DFT results

crystal  space group  case  functional  remark  result
monoclinic Ca2Ti2MnO8  C2/m  under biaxial strain of +2% in the (001) plane, other dimensions fixed  r²SCANh  -  net magnetic moment μ 0.23 Bohr magnetons per atom
rhombohedral Hf3Ge3N8  R-3m  -  PET-OMAD-S (machine-learned potential)  -  second-order elastic constant C44 101.1 GPa; Poisson's ratio νH in the Hill approximation 0.260; speed of sound (longitudinal, polycrystalline) 6.554 km/s; transverse wave speed cT in a polycrystalline solid 3.732 km/s; Debye temperature (elastic) 545.5 K
monoclinic InTaCl8  P2  -  PET-OMat-S+D3(BJ) (machine-learned potential)  without LO-TO splitting  highest optical phonon frequency at Γ 403 cm⁻¹
In4Se3S  P3m1  +0.5% uniaxial strain along [1-100]  PBE+D3(BJ)  -  a 4.001 Å; cell length c 16.40 Å; mass per unit volume 5.339 g/cc; average nearest-neighbor distance ⟨dNN⟩ 2.625 Å; shortest S nearest-neighbour distance 2.559 Å; maximum first-shell S–neighbour separation r_max 2.562 Å
tetragonal RuCoPd2Si8  P4mm  biaxial ε∥ = +1.5%, (001) plane  PBEsol  -  density of states within about 0.4 eV of the Fermi energy 0.296 states/eV per atom; total energy per atom referenced to zero strain 2.478 meV per atom; average of the two in-plane principal stresses (tension taken as positive) 1.613 GPa
Co2GeS2Se  P21  -  PET-OMat-S (machine-learned potential)  -  E_form -0.36 eV atom⁻¹
hexagonal tungsten trisulfide  P6/mmm  -  PET-OMat-S (machine-learned potential)  -  cell volume per atom 27.7 Å³ per atom
monoclinic ZrTi3O8  Cm  biaxial ε∥ = +0.8%, (100) plane  r²SCAN+D3(BJ)-ATM  doubtful  hole conductivity effective mass (directional harmonic mean) 3.880 mₑ